First-principles data

Crystal; Symmetry; Case; Theory; Palladium vacancy energy E_vac with the random-phase approximation (RPA) correction [eV]
TaPd2Cu; I4/mmm, no. 139; neutral vacant Pd site; r2SCAN with the RPA's correction; 2.84
SrPd5; P6/mmm, no. 191; neutral vacant Pd site; r2SCAN with the RPA's correction; 1.01